Computed values

With rVV10, we obtain for ScTeSe4 (C2/m) a ΔH_f of -0.6 eV atom⁻¹. With PBEsol, we obtain for URb2O4(100) (I4/mmm) (6.5 Å film) a surface energy of 0.6 J m-2. Calculations on a (0001)-oriented film of Au4Nb (about 12 Å thick ({111} on the underlying cubic axes)) with WC yield a theoretical E_gap of 0.0 eV. With HSE06, we obtain for GaAl2PSb2 (P1) a theoretical width of the largest electronic gap close to E_F of 0.866 eV and a theoretical highest occupied to lowest unoccupied eigenvalue gap of 0.866 eV.